First-principles data

rev-vdW-DF2 predicts that Mo in place of one Si atom 1.5 Å below the Si-terminated IrSi(011) surface (axes b < a < c) (remark: this method missed its lab check on pure metals; a whole plane shifted sideways, so it may depend on the slab's size; reference state: a whole plane shifted sideways, so it may depend on the slab's size) has an impurity segregation energy, E(this site) − E(same site type 4.5 Å deep) of -0.06 eV. RPBE on r2SCAN geometries predicts that Ru-site Ni at the (110) generalized stacking fault, at the energy maximum along the [001] slip path, in RuAl (space group Pm3̄m) (remark: not checked against measurements; the reference site may not be converged; the straight path's top, though a path that relaxes sideways is lower) has a segregation energy at the site closest to the fault plane (negative = bound) of 0.216 eV and a ΔE_seg (most favorable site near the fault, negative = segregation favored) of -0.001 eV. r2SCAN (VASP) predicts that substitutional Si on the C site at the (5,3) triple Shockley stacking fault on the (0001) plane in SiC (space group P6₃mc) (polytype 4H, Zhdanov numbers along the outward normal of the Si face, net charge 0) (remark: not checked against measurements) has a segregation energy E_seg from a cubic site in the bulk to the site nearest the stacking-fault plane (negative values indicate attraction) of 0.006 eV. r2SCAN gives O interstitial at the (0001) I2 stacking fault in Ru (space group P6₃/mmc) (remark: not checked against measurements) a segregation energy for the most stable site in the planar fault, with negative values meaning binding of -1.154 eV. PBEsol on rescaled r2SCAN geometries (VASP) gives Be on Ga's site at the coherent twin boundary on (111) in GaAs (space group F-43m) (a rotation twin, charge -1) (remark: not checked against measurements; uncertain by about 0.005 eV from the potential step across the fault) a dopant segregation energy at the site closest to the fault plane, taken from the side of the polar fault with the lower dopant energy, negative values meaning segregation is favored of 0.031 eV and a dopant segregation energy at the most favorable site near the fault, taken from the side of the polar fault with the lower dopant energy, negative values meaning segregation is favored of -0.001 eV. PBEsol on r2SCAN geometries predicts that substitutional Ga on the Ta site at the maximum of the generalized stacking fault energy (GSFE) curve for 1/2[11̄1] slip on the (110) plane in Ta (space group Im3̄m) (remark: not checked against measurements) has a segregation energy at the site closest to the fault plane (negative = bound) of -0.155 eV. r2SCAN predicts that substitutional Y on the Ir site at the (111) intrinsic stacking fault in Ir (space group Fm3̄m) (remark: not checked against measurements) has a segregation energy at the site closest to the fault plane (negative = bound) of -0.457 eV. r2SCAN gives interstitial He at the coherent twin boundary on (111) in C (space group Fd-3m) (charge 0) (remark: not checked against measurements) a segregation energy for the most stable site in the planar fault, with negative values meaning binding of -1.464 eV. HSE06 on r2SCAN geometries gives substitutional Mn solute on the In site at a coherent (111) twin boundary in InAs (space group F4̄3m) (rotation-type twin, total supercell charge -1) (remark: not checked against measurements) a dopant segregation energy at the site closest to the fault plane, taken from the side of the polar fault with the lower dopant energy, negative values meaning segregation is favored of -0.002 eV and a dopant segregation energy at the most favorable site near the fault, taken from the side of the polar fault with the lower dopant energy, negative values meaning segregation is favored of -0.002 eV. rev-vdW-DF2 gives Co/Si-terminated CoSi(100) with one Si atom 3.0 Å below the surface replaced by N (N moves off-site on relaxation) (remark: this method missed its lab check on pure metals; run without spin, though it may be magnetic) an impurity segregation energy, E(this site) − E(same site type 4.4 Å deep) of -0.36 eV. HSE06 on r2SCAN geometries (VASP) predicts that In on Al's site at the intrinsic stacking fault on (111) in AlP (space group F-43m) (charge 0) (remark: not checked against measurements) has a segregation energy at the site closest to the fault plane (negative = bound) of -0.013 eV and a ΔE_seg (most favorable site near the fault, negative = segregation favored) of -0.017 eV. r2SCAN (VASP) predicts that substitutional Sn on the In site at the (111) intrinsic stacking fault in InSb (space group F4̄3m) (q = +1) (remark: not checked against measurements; uncertain by about 0.005 eV from the potential step across the fault) has a dopant segregation energy at the site closest to the fault plane, taken from the side of the polar fault with the lower dopant energy, negative values meaning segregation is favored of -0.003 eV.